Crystal  Space group  Case  Theory  Remark  Result
LaRh3B  Pm-3m  +2.25% uniaxial strain along [001]  WC  -  near-Fermi-level density of states (DOS, window half-width ≈ 0.2 eV) 0.749 states/eV per atom; E(ε) − E(0) 5.798 meV per atom; uniaxial stress (+ tensile, − compressive) 5.137 GPa
TiVWN3  P3m1  -  r²SCAN  -  near-Fermi-level density of states (DOS, window half-width ≈ 0.2 eV) 0.485 states/eV per atom
1T-TiSSe  -  -  rev-vdW-DF2  -  near-Fermi-level density of states (DOS, window half-width ≈ 0.2 eV) 0.235 states/eV per atom; average Fermi velocity 3.502 10⁵ m/s; G_Hill 27.08 GPa; modulus of elasticity (Hill average) 65.78 GPa; elastic tensor component C11 121.2 GPa; elastic tensor component C12 26.54 GPa
MoWN2  P-6m2  +2.4% biaxial strain in the (10-10) plane  GGA-PBE  -  near-Fermi-level density of states (DOS, window half-width ≈ 0.2 eV) 0.568 states/eV per atom
Pd₃Al  Pm-3m, cubic  -  GGA-PBEsol  -  near-Fermi-level density of states (DOS, window half-width ≈ 0.2 eV) 0.804 states/eV per atom; average Fermi velocity 3.524 10⁵ m/s
hcp Au  -  -0.5% isotropic strain within the (11-20) plane  PBEsol+D3  doubtful  near-Fermi-level density of states (DOS, window half-width ≈ 0.2 eV) 0.319 states/eV per atom
SnGeCSe  R3m  -  GGA-PBEsol  -  near-Fermi-level density of states (DOS, window half-width ≈ 0.2 eV) 0.436 states/eV per atom; average Fermi velocity 6.669 10⁵ m/s
TiTaC  P3m1  -  GGA-PBEsol  -  near-Fermi-level density of states (DOS, window half-width ≈ 0.2 eV) 1.002 states/eV per atom; average Fermi velocity 2.596 10⁵ m/s